{"compound": "bare GaN(10-10)", "system": "surface Ga atom (bonded to 3 N, and to Br of the adsorbate; 0.2 Å below the adsorbate-free surface's top heavy atom) beside intact adsorbed HBr, coverage 1.01 per nm²", "method": "r2SCAN ΔSCF on r2SCAN+rVV10 geometries", "remark": "its lab check passed, but had no case like this; at best metastable, as a reacted form is lower", "Ga 2p3/2 binding energy shift relative to the substrate peak [eV]": 0.59, "ΔBE_initial(Ga 2p3/2) vs. substrate peak [eV]": 0.55, "final-state contribution to the Ga 2p3/2 core-level shift relative to the substrate peak [eV]": 0.04}
{"compound": "hydroxylated β-Ga2O3(010), with 5.8 terminal OH and 5.8 bridging OH per nm²", "system": "surface Ga atom (bonded to 5 O, and to O of the adsorbate; 1.8 Å below the adsorbate-free surface's top heavy atom) beside intact adsorbed MeOH, coverage 0.73 per nm²", "method": "r2SCAN ΔSCF on r2SCAN+rVV10 geometries", "remark": "its lab check passed, but had no case like this", "Ga 2p3/2 binding energy shift relative to the substrate peak [eV]": 0.09, "ΔBE_initial(Ga 2p3/2) vs. substrate peak [eV]": -0.17, "final-state contribution to the Ga 2p3/2 core-level shift relative to the substrate peak [eV]": 0.26}